formula & space group & case & theory & remark & result \\
\hline
Si & Fd-3m & interstitial Hf at the Frank partial of interstitial type, Burgers vector 1/3⟨111⟩, line along ⟨110⟩, fault plane (111), core structure: 5/7 ring, with every atom fourfold, one defect per 15.4 Å of line & r2SCAN meta-GGA & this method missed its lab check & defect–dislocation interaction energy at E_F = E_g/2 above the VBM, attraction counted as positive, charge 0 at the core and +1 in bulk 1.81 eV; defect–dislocation binding energy for q = +1, positive for attraction 1.62 eV; defect–dislocation binding energy for q = 0, positive for attraction 2.05 eV \\
cubic InP & F-43m & In-site Mn at the 90° P-core Shockley partial, Burgers vector 1/6⟨112⟩, line along ⟨110⟩, glide plane (111), core structure: glide set, with the double-period reconstruction, one defect per 16.7 Å of line & HSE06 on r2SCAN geometries & the same calculation in r2SCAN missed its lab check in Si; includes the potential of a charged line, which depends on the cell & defect–dislocation binding energy for q = -1, positive for attraction 0.59 eV \\
cubic SiC & F-43m & Si-site Ge at the 90° C-core Shockley partial, Burgers vector 1/6⟨112⟩, line along ⟨110⟩, glide plane (111), core structure: glide set, with the double-period reconstruction, one defect per 12.3 Å of line & r2SCAN meta-GGA & this method missed its lab check in Si & defect–dislocation interaction energy, attraction counted as positive, Fermi energy 0.52 eV above the valence band edge 0.29 eV; defect–dislocation interaction energy, attraction counted as positive, Fermi energy 1.72 eV above the valence band edge 0.29 eV \\
hexagonal AlN & P6_3mc & beryllium on the aluminum sublattice at a threading mixed dislocation with b = 1/3⟨11-23⟩, b = 1/3⟨11-23⟩, line direction [0001], slip plane (1-100), lowest-energy core found, one defect every 10.0 Å along the line & dielectric-dependent r2SCAN hybrid on r2SCAN geometries & the same calculation in r2SCAN missed its lab check in Si; may not be converged with the cell's size & defect–dislocation binding energy for q = -1, positive for attraction 2.20 eV \\
cubic GaAs & F-43m & interstitial H atom at the Ga-type core of a perfect 60-degree dislocation, Burgers vector 1/2⟨110⟩, line along ⟨110⟩, glide plane (111), core structure: glide set, with a 5/7 ring and a single period, one defect per 16.0 Å of line & HSE06 on r2SCAN geometries & the same calculation in r2SCAN missed its lab check in Si; includes the potential of a charged line, which depends on the cell & defect–dislocation interaction energy at E_F = E_g/2 above the VBM, attraction counted as positive, charge -1 at the core and +1 in bulk 1.20 eV; defect–dislocation binding energy for q = +1, positive for attraction 0.63 eV; defect–dislocation binding energy for q = -1, positive for attraction 1.67 eV \\